First-principles data

* a-HfO2 with an OH site density of 6.7 sites/nm², tetrakis(dimethylamido)hafnium adsorbed on a full inhibitor layer of 1-hexyne (bound by BuCCH + OH* → C6H9* + H2O; 5.0 per nm²), cell footprint 1.19 nm², gas pressure set to 10 Pa: transition-state theory on HSE06-D3(BJ)//r²SCAN+rVV10 (remark: not checked against measurements; one patch of a glass that a learned potential made; with estimated vibrations) log10(equilibrium coverage) of the molecularly adsorbed species at 250 °C, as a fraction of sites and with reactions neglected -8.6
* bare (110) face of tungsten, reaction MoO2Br2 → MoO2Br* + Br* at a full inhibitor layer of butanethiol (bound by BuSH → C4H9S* + ½ H2; 6.1 per nm²), cell footprint 1.48 nm², gas pressure set to 10 Pa: transition-state theory on rev-vdW-DF2//r²SCAN+rVV10 (remark: not checked against measurements; from a constrained structure, not a true saddle; the inhibitors move aside, over an unknown barrier; the top may be a constrained point on the way into the layer; with estimated vibrations) log10 of the rate constant of the reverse reaction in s⁻¹ at 400 °C -7.9, log10 of the reaction probability per surface collision at 400 °C -24.1
* bare (0001) face of ruthenium, bis(cyclopentadienyl)cobalt adsorbed on a full inhibitor layer of bis(dimethylamino)dimethylsilane (bound by SiMe2(NMe2)2 → SiC6H17N2* + ½ H2; 1.9 per nm²), 1.57 nm² surface unit cell: transition-state theory on optB88-vdW//r²SCAN+rVV10 (remark: not checked against measurements; with estimated vibrations) Arrhenius E_des for intact molecular desorption at 250 °C 0.74 eV, log10 of the rate coefficient for molecular desorption in s⁻¹ at 150 °C 7.6, log10 of the rate coefficient for molecular desorption in s⁻¹ at 250 °C 9.3, log10 of the rate coefficient for molecular desorption in s⁻¹ at 350 °C 10.5
* a-SiO2 with an OH site density of 4.1 sites/nm², reaction O-H* + Y(MeCp)3 → O-Y(MeCp)2* + MeCpH (Y(MeCp)3 = tris(methylcyclopentadienyl)yttrium), cell footprint 1.45 nm², gas pressure set to 10 Pa: transition-state theory on HSE06-D3(BJ)//r²SCAN+rVV10 (remark: not checked against measurements; one patch of a glass that a learned potential made; the slab has a lower form) Ea for desorption of the gaseous product (Arrhenius, 250 °C) 0.75 eV, base-10 logarithm of the product desorption rate constant in s⁻¹ at 250 °C 10.4
* clean TiN(100), reaction Co(iPr-amd)2 → C16H33CoN4* + H* (by C-H scission, with the H going to the surface's N; Co(iPr-amd)2 = bis(N,N'-diisopropylacetamidinato)cobalt), cell footprint 1.78 nm², gas pressure set to 10 Pa: transition-state theory on r²SCAN+rVV10 (remark: this method missed its lab check on sticking probabilities; the adsorbed molecule has a nearly broken bond; the product can fall back, so it assumes a further step that takes 1 s) log10 of the net turnover frequency in s⁻¹ at 150 °C, neglecting competing reactions -16.6, log10 of the net turnover frequency in s⁻¹ at 250 °C, neglecting competing reactions -13.8, log10 of the net turnover frequency in s⁻¹ at 350 °C, neglecting competing reactions -11.8, log10 of the net turnover frequency in s⁻¹ at 450 °C, neglecting competing reactions -10.5
* bare Cu(111), dicobalt hexacarbonyl tert-butylacetylene adsorbed on a full inhibitor layer of aniline (bound by aniline → C6H6N* + ½ H2; 5.4 per nm²), less one molecule per cell,, 1.48 nm² cell: rev-vdW-DF2//r²SCAN+rVV10 (remark: not checked against measurements) adsorption energy of the intact molecule, negative when bound -0.74 eV